## CaCu2F9 (P321)
r2SCAN meta-GGA results
volume: 12.5 Å³/atom